[r²SCAN] Ti on Hf's site in a stack of monoclinic HfO2(010) between TiN(001) electrodes with 3.7 more O per nm², 3.2 Å from the electrode's outer plane at interface 1, in the monoclinic HfO2, at a site bonded to 6 O, 9.4×10¹³ per cm² (remark: one site in one model; only its sign was checked against measurements): shift of the electron barrier (positive if the effective work function rises) = 0.02 eV